First-principles data

## rhombohedral MgZn₆S₇ [R3m], arsenic substituting for sulfur (site 7 of 7), 1 of 21 replaced
PBEsol+U results
total spin magnetic moment of the cell: 1 μ_B
maximum spin magnetic moment on a single atom: 0.308 μ_B

## Mg4Ag6InHg [P2/m]
HSE06 results
density of states N(E) averaged over approximately E_F ± 0.4 eV: 0.213 states/eV per atom